Computed values

With r2SCAN+rVV10, we obtain for the added Al atom (originally bonded to 5 F) carrying 3 C2H5 (the surface has 3 F fewer) on α-AlF3(01-12) with one extra AlF3 formula unit (in-plane supercell area: 1.92 nm2) (remark: a state may be metastable) a net Bader charge on the Al atom of 2.40 e, a Σq_Bader over the ligands of -2.22 e, a Δz of the Al atom (positive outward) of 1.01 Å, a d_min(Al–surface) of 1.83 Å and a number of remaining Al–surface bonds of 1.